Computed values

| Formula | Symmetry | Case | Theory | Remark | Isotropic ¹⁹⁵Pt hyperfine coupling a [MHz] |
|---|---|---|---|---|---|
| rutile titanium dioxide | - | Pt at the Ti position, charge -1, spin 1/2, about D2h symmetry, nucleus: Pt with 6 O at 2.02 to 2.08 Å, part of the defect and with the most spin | r2SCAN on HSE06 geometries | transition-metal guests' couplings missed their lab check; much of the isotropic part may be the PAW potential's error; the orbital term is left out, and may be large; in a test radical the isotropic part was over 25% off the all-electron value | -278 |
| diamond cubic Si | Fd-3m | Pt on Si's site next to Te on Si's site, charge +1, spin 1/2, about Cs symmetry, nucleus: Pt with 3 Si at 2.32 to 2.33 Å and 1 Te at 2.59 Å, part of the defect and with the most spin | DD-PBE0 on HSE06 geometries | transition-metal guests' couplings missed their lab check; much of the isotropic part may be the PAW potential's error; the orbital term is left out, and may be large | -182 |